* CdRbTbTe₃ (Cmcm): r2SCAN+rVV10 bulk over shear modulus 1.67, longitudinal sound speed 2.64 km/s, transverse sound speed 1.53 km/s, mean sound speed 1.69 km/s, Debye temperature 154 K, minimum lattice thermal conductivity 0.30 W/(m K)